compound & symmetry & case & functional & remark & theoretical electronic band gap [eV] \\
\hline
tetragonal Cu2ZnHfSe4 & I-4 & +1% [001] uniaxial strain & GGA-PBEsol & - & 1.00 \\
tetragonal ScInP2 & P4/mmm & - & GGA-PBEsol & - & 0.00 \\
rhombohedral MgB2ZrO6 & R-3 & -2.25% isotropic strain within the (0001) plane & HSE06@PBE & - & 6.53 \\
GaAsP2Te6 & P21 & - & HSE06@PBE & doubtful: the step to a band edge, which was taken from another method's bands, may not hold here & 0.55 \\